DFT results

Formula & Case & Method & Result \\
\hline
activated complex through which PtF$_{6}$ and Ga(CH$_{3}$)$_{3}$ exchange ligands in the gas phase to form Pt(CH$_{3}$)F$_{5}$ and Ga(CH$_{3}$)$_{2}$F & reaction path with spin multiplicity 3 & ωB97X-D3(BJ) & Pt-F distance (breaking bond) 3.36 Å; Pt-F Mayer bond order (breaking bond) 0.00; Ga-C distance (breaking bond) 2.94 Å; Ga-C Mayer bond order (breaking bond) 0.19; Pt-C distance (forming bond) 3.25 Å; Pt-C Mayer bond order (forming bond) 0.09 \\
encounter complex in the gas-phase protolytic reaction of Pt(NH$_{2}$)F$_{5}$ with NH$_{3}$ yielding Pt(NH$_{2}$)$_{2}$F$_{4}$ and HF & on the triplet surface & ωB97X-D3(BJ) & Pt-F distance (bond that the reaction breaks) 1.96 Å; Pt-F Mayer bond order (bond that the reaction breaks) 0.59; H-N distance (bond that the reaction breaks) 1.03 Å; H-N Mayer bond order (bond that the reaction breaks) 0.92; Pt-N distance (bond that the reaction forms) 3.09 Å; Pt-N Mayer bond order (bond that the reaction forms) 0.03 \\